DFT results

Al4SbPAs2 (Pm), -2% biaxial strain in the (001) plane by PBEsol -> lowest zone-center optical phonon frequency (negative if imaginary) 46.84 cm-1
CuGaS2 (P4/mmm), +3% uniaxial strain along [001] by r²SCAN -> lowest zone-center optical phonon frequency (negative if imaginary) 14.26 cm-1
ordered AlTe0.5Se0.5 (R3m) by optB86b-vdW -> lowest zone-center optical phonon frequency (negative if imaginary) 54.57 cm-1
Al2Cu (P-3m1) by PBEsol -> lowest zone-center optical phonon frequency (negative if imaginary) 159.1 cm-1
w-InN by GFN1-xTB (tight binding) -> lowest zone-center optical phonon frequency (negative if imaginary) 67.89 cm-1
CaCdAsBr (Pmm2) by PBE -> lowest zone-center optical phonon frequency (negative if imaginary) 29.62 cm-1, average high-frequency dielectric constant 5.705, directionally averaged long-wavelength refractive index 2.389
CoAgZn2 (P4/mmm), -0.5% biaxial strain in the (001) plane by PW91 -> lowest zone-center optical phonon frequency (negative if imaginary) 89.69 cm-1
ordered Zn0.75Hg0.25S0.5Se0.5 (Pmm2) by Stillinger-Weber (force field) -> lowest zone-center optical phonon frequency (negative if imaginary) 66.24 cm-1
wurtzite HgTe (P63mc), +1.2% biaxial strain in the (11-20) plane by SevenNet-l3i5 (machine-learned potential) -> lowest zone-center optical phonon frequency (negative if imaginary) 21.88 cm-1
wurtzite GaAs (P63mc), +3.6% uniaxial strain along [11-20] by Tersoff (force field) -> lowest zone-center optical phonon frequency (negative if imaginary) 97.65 cm-1
Li4NiPdAs4 (C2/m) by PET-OMat-S (machine-learned potential) -> lowest zone-center optical phonon frequency (negative if imaginary) 75.39 cm-1
ordered In0.5Al0.5Sb (P-4m2), +3% shear strain between [001] and [110] by LDA -> lowest zone-center optical phonon frequency (negative if imaginary) 47.59 cm-1
As2Se3, 2D sheet, +1.6% biaxial strain in its plane by PBEsol -> lowest zone-center optical phonon frequency (negative if imaginary) 24.47 cm-1
CaVCrO4 (Imma) by PET-OMat-S (machine-learned potential) -> lowest zone-center optical phonon frequency (negative if imaginary) 93.83 cm-1
Mg3Sb2 (P-3m1), -0.75% biaxial strain in the (0001) plane by r²SCAN -> lowest zone-center optical phonon frequency (negative if imaginary) 78.99 cm-1
GeSi2 (C2/m), -1.5% biaxial strain in the (001) plane by Tersoff (force field) -> lowest zone-center optical phonon frequency (negative if imaginary) 153.2 cm-1